* (010)-oriented MoCr surface in No. 65, slab thickness = 6.4 Å: PBEsol+SOC (remark: doubtful) work function Φ 4.8 eV
* (001)-oriented Fe₂Ir surface in No. 12, slab thickness = 11.7 Å: PBEsol work function Φ 5.1 eV
* NiAu₂Zn, (110)-oriented slab, about 8 Å thick, with copper in place of the outermost gold: r2SCAN work function Φ 4.5 eV
* (001)-oriented Pt₂Cu surface in No. 63, slab thickness = 7.7 Å: PBEsol work function Φ 5.4 eV
* (100)-oriented CeRuSiH surface in No. 129, slab thickness = 8.3 Å: BEEF-vdW (remark: doubtful) work function Φ 3.9 eV
* AuAg in Pmma, (110) surface, 12.2 Å film: v2-sregTM work function Φ 4.7 eV
* VTa2NbC4 in R-3m, (11-20) surface, 6.2 Å film: HSE12 work function Φ 4.2 eV
* Nb2Co7 in C2/m, (001) surface, 5.8 Å film: HSE06 (remark: doubtful) work function Φ 4.6 eV
* (100)-oriented Ta₂NiSi₂ surface in No. 12, slab thickness = 8.3 Å: TASK work function Φ 4.2 eV
* (110)-oriented Pt₂Pd₃Cu surface in No. 123, slab thickness = 3.9 Å: vdW-DF3-opt2 work function Φ 5.6 eV
* purple gold (AuAl₂), (311) facet, slab thickness = 16.3 Å: HSE06 work function Φ 4.6 eV
* (001)-oriented CrAl₄ surface in No. 87, slab thickness = 10.3 Å: PBEsol (remark: doubtful) work function Φ 4.3 eV
* (010)-oriented La₂RhSn₄ surface in No. 38, slab thickness = 4.6 Å: optB88-vdW work function Φ 3.3 eV
* HfZrTa₂Se₈, point defect Va_Se× (next to 2 Hf and 1 Ta) in a sheet, supercell of 36 atoms: r2SCAN (remark: doubtful) work function Φ 5.1 eV
* (0001)-oriented IrRh₃Cu₃ surface in No. 176, slab thickness = 10.8 Å: r2SCAN work function Φ 5.1 eV
* (100)-oriented YbAu₂Si₂ surface in No. 139, slab thickness = 6.4 Å: HSE06 work function Φ 4.3 eV